reaction Cu(dmap)2* → Cu(CH3N(CH3)CH2CH(CH2)O)(dmap)* + H* on Al-terminated θ-CuAl2(001) precovered with 1.6 dmap per nm², 1.83 nm² cell, dmap: 1-dimethylamino-2-propoxide; r2SCAN+rVV10//rev-vdW-DF2 (remark: the same calculation in rev-vdW-DF2 missed its lab check on clean surfaces' barriers; the layer rearranges into a higher form than its reference, and a lower one may exist; the surface itself rearranges; a lower path, on which other bonds change too, may exist); activation energy (E_a) relative to the adsorbed reactant state: 2.15 eV
the reaction SiI3CH3* → SiI2CH3* + I* on Si-terminated C49-TiSi2(021) (axes a < c < b); optB88-vdW//rev-vdW-DF2 (remark: the same calculation in rev-vdW-DF2 missed its lab check); activation energy (E_a) relative to the adsorbed reactant state: 0.05 eV; apparent activation barrier, referenced to the gas-phase reactant: -0.61 eV